Simulation summary

r2SCAN + spin-orbit coupling gives electron transport in O5 S1 Ti1 [Pnma] a thermopower S with 1e+18 carriers/cm³ at 300 K of -693 μV/K, a thermopower S with 1e+19 carriers/cm³ at 300 K of -494 μV/K, a thermopower S with 1e+20 carriers/cm³ at 300 K of -297 μV/K and a thermopower S with 1e+21 carriers/cm³ at 300 K of -93 μV/K.

HSE06 + spin-orbit coupling gives p-type carriers in C2 F6 Mg1 O6 S2 [R-3] (remark: The holes are so heavy that they may hop rather than move in bands, which the calculation assumes) a thermopower S with 1e+18 carriers/cm³ at 300 K of 862 μV/K, a thermopower S with 1e+19 carriers/cm³ at 300 K of 664 μV/K, a thermopower S with 1e+20 carriers/cm³ at 300 K of 465 μV/K and a thermopower S with 1e+21 carriers/cm³ at 300 K of 267 μV/K.